Calculated properties

Within rVV10, an ultrathin sheet of MoSeTe in P6_3mc (2 layers) (remark: doubtful) is found to have an EA of 3.71 eV. Substitutional O on the C site in TiMo3CN3 in P3m1 (1 in 4) was studied in DFT-PBE, where its D(E) averaged from about 0.4 eV below to about 0.4 eV above E_F equals 0.367 states/eV per atom. SnGeSi4O12 in C222 was studied in MACE-MPA-0 (machine-learned potential), where its highest Γ-point phonon frequency of the simulation cell equals 1199 cm^-1. Within optB88-vdW, the neutral Ru vacancy (next to 5 Pt and 7 Ru) in Ru3Pt5 in C2/m (24-atom cell, Ru-rich) (remark: doubtful: it includes the strain energy of another functional's geometry) is found to have an E_f of 1.48 eV. Within DFT-PBEsol, a (0001) film of Fe3Sn (about 8 Å thick, with Si for the outermost Sn) is found to have a nearest-neighbor distance averaged over all atoms of 2.462 Å, a geometric thickness (center to center of the outermost atoms) of 6.143 Å and a substituent–host nearest-neighbor distance in the film of 2.522 Å. Within DFT-PBEsol, a neutral Ge vacancy in Si2CGe in P-4m2 (32-atom cell) is found to have an average outward displacement of the defect's nearest neighbors of -0.258 Å and a largest atomic shift in the host crystal of 0.459 Å. Within PBEsol0, ZnAl2Se4 in Ama2 is found to have a computed largest energy gap near the Fermi level of 3.177 eV and a computed E_LUMO − E_HOMO of 3.177 eV. As measured, ZnAl2Se4 (I-4) has a band gap of 3.5 eV (single crystal, 298 K). Within WC, the neutral Ni vacancy in Ni3RuSi8 in Pm-3m (24-atom cell, from the pure elements) (remark: doubtful: it includes the strain energy of another functional's geometry) is found to have an E_f of 2.35 eV. The (11-20) face of Ca3SSe2 in P-6m2 (10.2 Å film) was studied in PET-OMat-S (machine-learned potential), where its γ_surf equals 0.70 J/m^2. Within revPBE, TiRhCoAl in P4mm is found to have a D(E) averaged from about 0.2 eV below to about 0.2 eV above E_F of 0.608 states/eV per atom and a ⟨v_F⟩ of 2.554 10⁵ m/s. Within PBE+D3, the (0 1 0) face of Mg2CdZnO4 in Amm2 (4.0 Å film) is found to have a work function φ of 4.80 eV. Within HSE06@PBE, the (1 1 0) face of 3C-SiC (6.2 Å film, hydrogen-capped) is found to have a computed E_g (direct) of 3.446 eV. When bulk SiC (3C, F-43m) is measured, the smallest direct gap is 6.0 eV (298 K). WMo in Cmme was studied in DFT-PBEsol, where its average volume per atom equals 15.5 Å³ per atom. The (1 1 0) face of CuAsN2 in I-42d (4.8 Å film) was studied in DFT (LDA), where its γ_surf equals 1.04 J/m^2. Within HSEsol, the (11-20) surface of CdPbSeTe in P3m1 (6.9 Å film) is found to have a computed band gap of 2.17 eV. As2FeAlO6 in R3m was studied in DFT-PBE, where its max. atomic spin moment m_s equals 3.952 Bohr magnetons. A neutral N vacancy in B2NAs in P-4m2 (32-atom cell) was studied in DFT-PBE, where its average outward displacement of the defect's nearest neighbors equals 0.428 Å and its largest atomic shift in the host crystal equals 0.461 Å. Within rev-vdW-DF2, the (1 1 0) face of Cs2PdPt2Se4 in Fmmm (8.6 Å film) (remark: doubtful: it includes the strain energy of another functional's geometry) is found to have a γ_surf of 0.85 J/m^2. The (1 1 0) face of CoSbO4 in Imma (4.2 Å film) was studied in DFT-PBEsol, where its γ_surf equals 1.04 J/m^2. Within DFT-PBEsol, substitutional Te on the I site in CsICl2 in R-3m (1 in 8) is found to have a unit cell dimension a of 6.198 Å, a length of lattice vector c of 12.25 Å, an average distance from the dopant site to its 2 nearest neighbors of 2.557 Å and a change in average atomic volume of -0.607 %. A neutral Zr-on-Hf antisite in HfZrO4 in P-4m2 (24-atom cell) was studied in DFT-PBEsol, where its computed largest energy gap near the Fermi level equals 4.148 eV and its computed E_LUMO − E_HOMO equals 4.148 eV. The (1 1 0) face of HfSiO4 in F-43m (5.8 Å film) was studied in PBE0@PBE, where its EA equals 3.66 eV. Within WC, the (10-11) face of Mo2N in R-3m (12.3 Å film) is found to have a work function φ of 3.68 eV. As measured, Mo2N (phase not stated) has a work function of 5.33 eV. Within vdW-DF, a sheet of W2Se3S in Cm (2 layers) (remark: doubtful) is found to have an EA of 3.92 eV.